Calculated properties

## P4 Pd4 Sr3 (Pmmm)
r²SCAN results
mean interband ε″ (800–2500 nm): 18

## Ag1 Cu3 Sc2 (P4mm)
r²SCAN results
mean interband ε″ (800–2500 nm): 16

## Li1 Pr1 Sn1 (P6_3mc)
r²SCAN results
mean interband ε″ (800–2500 nm): 18

## HfZrAs2S2 (Imm2)
r²SCAN results
mean interband ε″ (800–2500 nm): 9.3

## Ge2 Ir1 Rh1 Y1 (I-4m2)
r²SCAN results
mean interband ε″ (800–2500 nm): 27

## Y2TiGaN (P4/mmm)
r²SCAN results
mean interband ε″ (800–2500 nm): 20

## C2 Sn3 Y7 (I4/mmm)
r²SCAN results
mean interband ε″ (800–2500 nm): 16

## ordered Mg0.5Zn2.5Zr2 (P4/mmm)
r²SCAN results
mean interband ε″ (800–2500 nm): 36

## Sc1 Y1 Zn10 (Pmmm)
r²SCAN results
mean interband ε″ (800–2500 nm): 21

## Ir9 Ni1 Ti2 (P4/mmm)
r²SCAN results
mean interband ε″ (800–2500 nm): 68

## Mg3IrIn3Ge2 (P-62m)
r²SCAN results
mean interband ε″ (800–2500 nm): 17

## Cr4 Ru1 Ta5 (P4/mmm)
r²SCAN results
mean interband ε″ (800–2500 nm): 39

## Ga1 Pt1 V1 (Cmmm)
r²SCAN results
mean interband ε″ (800–2500 nm): 25

## Ca3 Si4 Zn4 (Immm)
r²SCAN results
mean interband ε″ (800–2500 nm): 14

## Ca3Au7Si4 (C2/m)
r²SCAN results
mean interband ε″ (800–2500 nm): 28

## Mg3Au7 (C2/m)
r²SCAN results
mean interband ε″ (800–2500 nm): 42

## Ge2 Hf1 Zn1 (P4/nmm)
r²SCAN results
mean interband ε″ (800–2500 nm): 37

## Al1 Ba1 Ga1 (Cm)
r²SCAN results
mean interband ε″ (800–2500 nm): 21

## Zr2ZnAl3 (P63/mmc)
r²SCAN results
mean interband ε″ (800–2500 nm): 34

## Al1 Cr1 Ga1 (P4_2/mmc)
r²SCAN results
mean interband ε″ (800–2500 nm): 8.0

## Cu1 Ge2 Zr2 (C2/m)
r²SCAN results
mean interband ε″ (800–2500 nm): 27

## C1 Sc3 Zn1 (Imma)
r²SCAN results
mean interband ε″ (800–2500 nm): 16

## P1 S4 Sc4 (I4/m)
r²SCAN results
mean interband ε″ (800–2500 nm): 2.2

## Rh1 Ta6 W5 (Immm)
r²SCAN results
mean interband ε″ (800–2500 nm): 51

## YNiGe3 (Cmmm)
r²SCAN results
mean interband ε″ (800–2500 nm): 26

## La4SiN2 (Cmcm)
r²SCAN results
mean interband ε″ (800–2500 nm): 18

## Pt1 Ti1 Zn1 (Cmcm)
r²SCAN results
mean interband ε″ (800–2500 nm): 39

## Ge4 La2 Pt1 Rh1 (Amm2)
r²SCAN results
mean interband ε″ (800–2500 nm): 25

## Zr3Ni2CuAl3 (P-62m)
r²SCAN results
mean interband ε″ (800–2500 nm): 37

## O1 Zr2 (P-3m1)
r²SCAN results
mean interband ε″ (800–2500 nm): 20

## Zr3Pd4P3 (Pnma)
r²SCAN results
mean interband ε″ (800–2500 nm): 29

## Al2 Mg1 Pd2 Sc1 (P-3m1)
r²SCAN results
mean interband ε″ (800–2500 nm): 27